At the rev-vdW-DF2 level, the band of the umbrella of CH3 bonded to Ir (one mode per cell) at the reacting site before the step Me* + H* → CH4 (earlier: CH4 dissociates at a bond to H) on pristine Ir(111) slab (in-plane cell area of 1.0 nm²) (remark: not checked against measurements) shows an IR intensity per cell from the dynamic dipole normal to the surface of 0.1 km/mol. At the DFT-HSE06 level, Cu on Ge's site in diamond-cubic Ge (space group Fd-3m) (at the measured lattice, charge -2, spin 1/2, about Cs symmetry, nucleus: Ge with 1 Cu at 2.30 Å and 3 Ge at 2.43 to 2.47 Å, 3.73 Å from the atom with the most spin, mean of 2 alike) (remark: probably depends on the cell's size; sensitive to the k-mesh) shows a local spin population from Voronoi analysis of 0.047 electrons, an atomic s spin population ρ$_{s}$ (PAW sphere) of 0.006 electrons, a p-projected spin magnetization within the atom's PAW sphere of 0.021 electrons and a d-projected spin magnetization within the atom's PAW sphere of 0.002 electrons.